Calculated properties

compound	functional	remark	reaction energy with each species adsorbed separately [eV]
*CCHCHCHC + *O → *CCHCCHC + *OH on Ru(0001)	RPBE//rev-vdW-DF2	not checked against measurements	1.36